First-principles data

formula & symmetry & functional & formation energy [eV/atom] \\
\hline
KSeO2F & Cc & r2SCANh & -1.62 \\
Be2GeSe4 & I-4 & r2SCAN & -0.63 \\